Relaxed structures from a DFT study of interstitial Zn at the As core of the 90° Shockley partial in AlAs (F-43m)

They can include metastable forms and reference structures, such as a clean host or a free molecule. Learned potentials proposed many of the starting structures, and made any amorphous part.

The defect in the dipole's cell (Al288As288Zn, charge -2), relaxed in r2SCAN:
577
Lattice="19.6482 -19.728 0.0167 22.0094 19.728 -0.0284 0 0 16.0645" pbc="T T T"
Al 22.73 -16.025 0.015
As 22.627 -13.564 0.009
Al 18 -12.739 0.012
As 10.984 -10.281 0.019
As 17.97 -10.274 0.008
Al 20.292 -9.451 0.008
As 20.326 -6.989 0.008
As 27.187 -7.023 0.005
Al 15.706 -6.151 0.002
Al 22.647 -6.159 0.006
Al 29.494 -6.248 0.021
Al 8.607 -6.131 0.016
As 29.51 -3.817 0.018
As 8.517 -3.673 0.019
As 15.837 -3.694 -0.001
As 22.77 -3.698 0.005
Al 3.821 -2.865 0.009
Al 18.197 -2.869 0.008
Al 25.097 -2.868 -0.001
As 18.563 -0.426 0.003
Al 1.131 0.417 0.012
Al 7.938 0.405 0.039
Al 20.886 0.42 0.003
As 35.472 2.824 -0.015
As 21.185 2.874 0.001
Al 30.629 3.638 0.026
Al 23.521 3.704 0.004
Al 37.795 3.694 -0.016
Al 16.678 3.767 0.002
As 30.64 6.122 0.003
As 16.745 6.209 0.002
As 23.629 6.167 0
Al 19.043 7.009 -0.002
Al 25.964 6.976 0.005
Al 32.985 6.951 -0.001
As 12.145 9.44 -0.011
As 25.996 9.444 -0.003
As 19.062 9.459 -0.004
Al 14.453 10.225 0.004
Al 21.363 10.287 -0.008
Al 28.323 10.271 0.003
As 14.433 12.664 0.018
As 21.323 12.746 -0.014
As 28.297 12.739 -0.01
Al 23.631 13.568 -0.016
Al 31.785 -2.994 0.094
As 3.464 -0.416 0.073
As 31.741 -0.58 0.223
Al 13.959 0.624 0.256
Al 11.641 0.615 1.367
As 12.249 -3.582 1.86
As 10.961 2.941 1.925
As 16.974 -16.855 2.017
Al 19.284 -16.023 2.022
As 19.17 -13.563 2.018
As 26.067 -13.516 1.992
Al 14.467 -12.784 2.02
Al 21.48 -12.738 2.016
As 14.467 -10.295 2.013
As 21.442 -10.279 2.014
As 28.338 -10.257 1.998
Al 16.802 -9.455 2.018
Al 30.651 -9.479 2.012
Al 9.822 -9.414 2.03
Al 23.749 -9.446 2.014
As 16.844 -6.984 2.022
As 23.769 -6.993 2.015
As 30.645 -7.043 2.023
As 9.835 -6.917 2.021
Al 32.949 -6.254 2.047
Al 19.182 -6.161 2.019
Al 26.077 -6.176 2.014
Al 12.183 -6.068 1.953
As 5.036 -3.673 2.026
As 19.316 -3.698 2.024
As 26.155 -3.723 2.02
Al 35.267 -3.036 2.012
Al 21.66 -2.86 2.017
Al 28.465 -2.926 2.03
Al 14.688 -2.819 1.988
As 35.494 -0.626 1.95
As 28.556 -0.461 2.043
As 22.015 -0.411 2.006
Al 17.523 0.411 2.034
Al 24.387 0.412 1.983
Al 39.363 0.419 1.976
As 4.229 2.873 2.002
As 17.756 2.873 2.007
As 24.688 2.868 2
Al 34.195 3.522 2.011
Al 27.066 3.647 2.015
Al 20.061 3.706 2.011
Al 6.49 3.764 1.965
Al 13.227 3.804 1.972
As 34.143 6.041 1.999
As 27.137 6.129 2.005
As 13.289 6.24 2.003
As 20.171 6.167 2.006
Al 29.481 6.945 2.031
Al 8.714 7.03 1.96
Al 15.596 7.002 2.01
Al 22.482 6.998 2.007
As 15.605 9.446 2.016
As 29.509 9.437 2.01
As 22.517 9.461 2.001
Al 17.903 10.262 2.003
Al 24.836 10.287 2.002
As 17.866 12.712 1.998
As 24.809 12.753 1.996
Al 20.154 13.559 1.993
Al 27.13 13.59 2
As 20.042 16.017 1.979
Al 22.331 16.849 1.98
As 22.035 19.306 1.983
As 32.948 -3.817 2.079
Al 7.359 -2.793 2.06
As 15.251 -0.423 2.063
Al 4.662 0.427 2.057
As 31.726 2.779 2.062
Zn 33.218 -0.536 2.194
As 7.039 -0.342 2.181
Al 30.78 0.458 2.178
As 11.784 -0.391 3.674
Al 11.193 -2.763 3.928
As 20.445 -16.851 4.03
Al 22.745 -16.02 4.03
As 15.681 -13.569 4.026
As 22.633 -13.562 4.024
Al 18.003 -12.741 4.025
Al 24.93 -12.728 4.016
As 10.984 -10.295 4.028
As 17.974 -10.279 4.022
As 24.889 -10.275 4.018
Al 20.295 -9.453 4.022
Al 27.192 -9.459 4.009
Al 13.305 -9.415 4.011
As 20.331 -6.994 4.022
As 27.193 -7.019 4.018
As 13.327 -6.922 3.992
Al 22.647 -6.157 4.024
Al 29.497 -6.233 4.024
Al 15.683 -6.128 4.027
Al 8.679 -6.016 4.031
As 29.505 -3.809 4.04
As 15.784 -3.66 4.037
As 22.768 -3.702 4.026
As 8.711 -3.499 4.038
Al 3.799 -2.873 4.024
Al 18.165 -2.854 4.025
Al 25.089 -2.866 4.043
As 3.468 -0.419 4.019
As 25.382 -0.418 4.05
Al 1.149 0.423 4.009
Al 14.077 0.393 4.037
Al 20.885 0.42 4.028
Al 36.067 0.408 4.035
As 35.479 2.825 4.014
As 14.315 2.867 3.964
As 21.197 2.874 4.013
As 7.562 3.019 3.999
Al 16.613 3.693 4.005
Al 23.533 3.702 4.01
Al 37.798 3.695 3.998
Al 9.861 3.796 3.954
As 9.855 6.242 3.961
As 16.714 6.153 4.013
As 23.642 6.17 4.007
Al 32.981 6.933 4.009
Al 12.152 7.034 4.005
Al 19.019 6.976 4.011
Al 25.975 6.991 4.006
As 19.049 9.433 4.009
As 12.147 9.469 4.011
As 26.017 9.467 4.004
Al 14.456 10.246 4.025
Al 21.351 10.272 4.008
Al 28.349 10.31 4.01
As 14.439 12.685 4.043
As 21.314 12.732 4.001
As 28.357 12.8 4.002
Al 16.734 13.494 4.03
Al 23.621 13.558 4.001
As 23.506 16.016 3.993
Al 18.921 16.852 4.011
As 36.326 -3.796 4.065
Al 31.775 -2.989 4.075
As 31.773 -0.573 4.131
As 18.544 -0.411 4.08
As 38.388 -0.409 4.058
As 28.199 2.818 4.051
Al 30.608 3.587 4.102
As 30.64 6.086 4.055
Al 27.735 0.357 4.19
Al 8.053 0.621 4.273
Al 10.37 0.611 5.384
As 10.977 2.945 5.938
As 16.978 -16.846 6.047
Al 19.289 -16.016 6.042
As 19.172 -13.557 6.036
As 26.064 -13.516 6.038
Al 14.499 -12.739 6.03
Al 21.484 -12.735 6.033
As 14.48 -10.265 6.017
As 21.445 -10.275 6.031
As 28.337 -10.26 6.016
Al 30.645 -9.47 6.032
Al 9.822 -9.419 6.033
Al 16.813 -9.448 6.027
Al 23.752 -9.439 6.023
As 16.851 -6.985 6.023
As 23.779 -6.986 6.029
As 30.636 -7.034 6.035
As 9.834 -6.922 6.034
Al 19.184 -6.164 6.027
Al 26.091 -6.166 6.028
Al 12.179 -6.07 6.019
As 5.013 -3.704 6.023
As 19.308 -3.708 6.024
As 26.19 -3.721 6.04
As 12.239 -3.581 6.021
Al 21.644 -2.87 6.028
Al 35.142 -2.924 6.024
Al 7.324 -2.811 6.029
Al 28.481 -2.824 6.042
As 34.923 -0.464 5.972
As 21.962 -0.421 6.037
Al 24.273 0.43 6.033
Al 39.456 0.441 6.049
As 4.219 2.878 6.029
As 17.731 2.867 6.019
As 24.661 2.881 6.027
Al 13.263 3.737 5.98
Al 20.05 3.692 6.016
Al 27.027 3.698 6.031
Al 34.267 3.655 6.035
Al 6.489 3.763 6.032
As 34.187 6.132 6.018
As 13.286 6.189 5.997
As 20.164 6.156 6.018
As 27.119 6.167 6.023
Al 8.715 7.024 5.979
Al 15.586 6.988 6.019
Al 22.48 6.986 6.014
Al 29.468 6.965 6.04
As 15.601 9.436 6.029
As 22.513 9.45 6.013
As 29.504 9.451 6.022
Al 17.907 10.238 6.023
Al 24.832 10.272 6.012
As 17.885 12.682 6.027
As 24.8 12.735 6.007
Al 20.167 13.548 6.017
Al 27.119 13.567 6.004
As 20.07 16.005 6.016
Al 22.355 16.851 6.017
As 22.123 19.315 6.033
Al 32.934 -6.24 6.064
As 32.897 -3.802 6.09
Al 14.648 -2.796 6.064
As 29.017 -0.469 6.071
As 6.762 -0.41 6.103
Al 4.492 0.416 6.068
Al 17.351 0.42 6.074
As 31.929 2.786 6.104
As 14.968 -0.348 6.187
Al 32.59 0.381 6.209
As 10.229 -0.406 7.676
Al 10.834 -2.788 7.935
Al 27.722 0.368 7.898
Al 35.99 0.388 7.948
As 15.676 -13.557 8.044
As 22.635 -13.555 8.042
Al 18.002 -12.734 8.044
Al 24.923 -12.691 8.033
As 10.977 -10.285 8.047
As 17.97 -10.271 8.04
As 24.893 -10.244 8.033
Al 13.31 -9.44 8.029
Al 20.293 -9.45 8.038
Al 27.204 -9.442 8.024
As 13.352 -6.964 8.008
As 20.324 -6.99 8.04
As 27.219 -6.995 8.033
Al 15.7 -6.154 8.033
Al 22.643 -6.159 8.036
Al 29.528 -6.199 8.043
Al 8.608 -6.131 8.044
As 29.576 -3.752 8.037
As 36.286 -3.789 8.016
As 8.519 -3.673 8.048
As 15.828 -3.697 8.03
As 22.754 -3.702 8.04
Al 3.833 -2.867 8.05
Al 18.185 -2.872 8.037
Al 25.073 -2.861 8.023
As 18.54 -0.428 8.032
As 25.367 -0.412 8.031
As 38.308 -0.433 8.019
Al 20.854 0.424 8.029
As 28.181 2.829 8.023
As 35.482 2.828 8.04
As 7.628 2.881 8.011
As 21.178 2.875 8.031
As 14.396 3.019 8.015
Al 23.513 3.709 8.03
Al 37.799 3.708 8.027
Al 9.881 3.776 7.952
Al 16.679 3.765 8.029
As 30.635 6.08 8.038
As 9.851 6.22 7.981
As 16.746 6.208 8.03
As 23.625 6.171 8.03
Al 32.97 6.945 8.022
Al 12.157 6.998 8.005
Al 19.046 7.002 8.03
Al 25.958 6.985 8.033
As 12.149 9.437 8.009
As 19.065 9.452 8.034
As 25.994 9.451 8.026
Al 14.45 10.241 8.036
Al 21.367 10.279 8.025
Al 28.323 10.272 8.03
As 21.331 12.736 8.025
As 28.298 12.739 8.019
Al 16.718 13.495 8.019
Al 23.638 13.561 8.022
As 23.535 16.019 8.022
Al 18.895 16.831 8.016
As 20.447 -16.851 8.054
Al 22.741 -16.017 8.051
As 3.495 -0.416 8.128
Al 1.174 0.425 8.091
Al 7.943 0.406 8.068
Al 30.591 3.576 8.066
As 14.421 12.686 8.059
Al 31.886 -3.007 8.17
Al 13.962 0.622 8.284
As 32.417 -0.596 8.594
Al 11.643 0.612 9.396
As 34.704 -0.602 9.784
As 12.247 -3.582 9.892
As 28.723 -0.459 9.947
As 19.173 -13.555 10.05
As 26.065 -13.519 10.024
Al 14.464 -12.77 10.05
Al 21.483 -12.733 10.048
As 14.464 -10.285 10.044
As 21.445 -10.275 10.044
As 28.332 -10.27 10.027
Al 16.8 -9.453 10.049
Al 30.647 -9.514 10.034
Al 23.752 -9.442 10.044
As 30.633 -7.086 10.035
As 23.776 -6.989 10.042
Al 19.176 -6.163 10.049
Al 26.087 -6.173 10.036
Al 12.182 -6.067 9.984
As 26.169 -3.718 10.029
Al 35.13 -3.024 10.022
Al 21.637 -2.863 10.045
Al 28.48 -2.919 10.03
Al 14.685 -2.819 10.021
Al 24.268 0.436 10.025
Al 39.349 0.427 10.031
As 4.236 2.871 10.037
As 10.962 2.939 9.955
As 17.753 2.872 10.039
As 24.662 2.883 10.041
Al 34.177 3.565 10.03
Al 20.058 3.704 10.045
Al 27.039 3.68 10.034
Al 6.494 3.762 9.997
Al 13.228 3.802 10.002
As 34.136 6.07 10.026
As 13.29 6.238 10.032
As 20.171 6.163 10.04
As 27.124 6.153 10.041
Al 29.475 6.948 10.049
Al 8.713 7.02 9.989
Al 15.597 6.999 10.037
Al 22.481 6.997 10.039
As 15.604 9.443 10.043
As 29.507 9.439 10.036
As 22.52 9.458 10.036
Al 17.902 10.259 10.038
Al 24.838 10.285 10.036
As 17.865 12.711 10.037
As 24.817 12.748 10.031
Al 20.157 13.547 10.03
Al 27.137 13.588 10.032
As 20.049 16.004 10.024
Al 22.336 16.847 10.021
As 22.023 19.304 10.034
As 16.988 -16.846 10.052
Al 19.296 -16.013 10.057
Al 9.82 -9.411 10.057
As 16.839 -6.983 10.054
As 9.835 -6.916 10.051
Al 32.924 -6.296 10.113
As 5.048 -3.676 10.061
As 19.299 -3.701 10.058
Al 7.369 -2.795 10.093
As 15.246 -0.424 10.098
As 21.933 -0.409 10.055
Al 4.691 0.429 10.1
Al 17.515 0.411 10.07
As 31.737 2.766 10.119
As 32.876 -3.867 10.206
As 7.062 -0.343 10.217
Al 30.993 0.389 10.33
As 11.783 -0.39 11.708
Al 27.677 0.395 11.95
Al 35.729 0.396 11.926
Al 24.926 -12.737 12.048
As 24.878 -10.287 12.049
Al 27.182 -9.487 12.039
Al 13.306 -9.409 12.045
As 27.172 -7.051 12.044
As 13.326 -6.917 12.026
Al 29.489 -6.331 12.042
Al 22.645 -6.161 12.047
As 29.468 -3.918 12.021
As 22.76 -3.704 12.046
Al 25.08 -2.875 12.036
Al 11.195 -2.763 11.963
As 3.481 -0.422 12.048
As 25.357 -0.419 12.031
As 38.129 -0.423 11.964
Al 1.168 0.425 12.03
As 35.45 2.848 12.019
As 14.313 2.868 11.998
As 7.564 3.016 12.032
Al 16.612 3.691 12.039
Al 23.519 3.715 12.047
Al 37.79 3.693 12.014
Al 9.863 3.79 11.986
As 9.854 6.235 11.992
As 16.714 6.15 12.044
As 23.637 6.18 12.047
Al 12.152 7.023 12.037
Al 19.019 6.972 12.044
Al 25.97 7 12.045
Al 32.979 6.951 12.038
As 19.051 9.428 12.04
As 12.144 9.457 12.042
As 26.018 9.473 12.042
Al 21.353 10.267 12.042
Al 28.35 10.313 12.04
As 21.321 12.725 12.034
As 28.361 12.801 12.035
Al 16.71 13.516 12.046
Al 23.626 13.553 12.034
As 23.516 16.011 12.024
Al 18.874 16.851 12.014
As 20.453 -16.851 12.06
Al 22.75 -16.02 12.062
As 15.671 -13.57 12.052
As 22.629 -13.564 12.055
Al 17.997 -12.743 12.054
As 10.982 -10.282 12.06
As 17.97 -10.28 12.053
Al 20.292 -9.456 12.052
As 20.328 -6.996 12.051
Al 15.683 -6.127 12.061
Al 8.683 -6.017 12.065
As 36.266 -3.755 12.06
As 15.78 -3.659 12.073
As 8.716 -3.5 12.074
Al 3.808 -2.876 12.056
Al 18.16 -2.854 12.063
As 18.524 -0.409 12.127
Al 14.076 0.394 12.074
Al 20.855 0.425 12.085
As 28.191 2.832 12.059
As 21.187 2.877 12.054
Al 30.604 3.622 12.118
As 30.633 6.109 12.079
Al 14.457 10.22 12.059
As 14.437 12.653 12.086
Al 31.687 -3.034 12.2
Al 8.061 0.621 12.312
As 31.162 -0.612 12.623
Al 10.373 0.611 13.424
As 28.883 -0.623 13.81
Al 39.364 0.427 13.946
As 14.484 -10.256 14.05
As 28.33 -10.273 14.049
As 26.134 -3.757 14.05
Al 28.453 -3.042 14.029
As 34.801 -0.471 13.98
Al 24.307 0.436 14.047
As 10.978 2.946 13.974
Al 13.263 3.738 14.016
Al 27.024 3.691 14.049
As 13.284 6.19 14.034
As 34.193 6.16 14.046
Al 8.712 7.013 14.012
Al 17.905 10.243 14.045
Al 24.833 10.273 14.05
As 17.879 12.691 14.034
As 24.802 12.735 14.042
Al 20.161 13.555 14.036
Al 27.121 13.566 14.038
As 20.055 16.016 14.015
Al 22.342 16.855 14.023
As 22.06 19.316 13.996
As 16.965 -16.85 14.05
Al 19.281 -16.024 14.063
As 19.163 -13.564 14.065
As 26.06 -13.522 14.071
Al 14.507 -12.729 14.062
Al 21.476 -12.743 14.064
As 21.435 -10.283 14.062
Al 23.742 -9.455 14.055
Al 30.641 -9.495 14.068
Al 9.824 -9.415 14.071
Al 16.817 -9.443 14.06
As 30.622 -7.063 14.076
As 16.856 -6.981 14.055
As 23.759 -7.002 14.058
As 9.836 -6.92 14.07
Al 32.923 -6.281 14.1
Al 19.189 -6.162 14.06
Al 26.072 -6.207 14.055
Al 12.181 -6.068 14.055
As 32.87 -3.848 14.147
As 5.015 -3.706 14.057
As 19.317 -3.704 14.057
As 12.239 -3.579 14.057
Al 21.656 -2.867 14.059
Al 35.093 -2.934 14.053
Al 7.326 -2.813 14.063
Al 14.648 -2.795 14.101
As 6.764 -0.412 14.136
As 21.99 -0.419 14.067
Al 4.495 0.414 14.098
Al 17.347 0.422 14.122
As 4.219 2.875 14.061
As 17.729 2.869 14.056
As 24.661 2.885 14.056
As 31.935 2.861 14.115
Al 20.047 3.695 14.057
Al 34.27 3.692 14.054
Al 6.489 3.758 14.065
As 20.163 6.159 14.055
As 27.123 6.161 14.056
Al 15.588 6.979 14.053
Al 22.477 6.989 14.054
Al 29.465 6.982 14.069
As 15.605 9.423 14.063
As 22.514 9.452 14.051
As 29.503 9.462 14.054
As 14.964 -0.347 14.226
Al 32.532 0.46 14.312
As 10.226 -0.406 15.715
Al 36.021 0.402 15.914
As 13.358 -6.962 16.042
As 36.299 -3.799 16.009
Al 10.833 -2.788 15.971
As 25.498 -0.421 15.986
As 38.347 -0.414 15.964
Al 27.889 0.397 15.956
As 28.233 2.844 16.029
As 7.627 2.881 16.046
Al 9.879 3.777 15.987
As 9.849 6.22 16.017
Al 12.154 7.001 16.044
Al 16.723 13.489 16.034
As 23.521 16.026 16.038
Al 18.898 16.847 16.018
As 20.433 -16.856 16.076
As 15.677 -13.567 16.073
Al 24.914 -12.702 16.065
As 24.88 -10.258 16.066
Al 27.189 -9.464 16.058
Al 13.316 -9.438 16.065
As 14.395 3.022 16.051
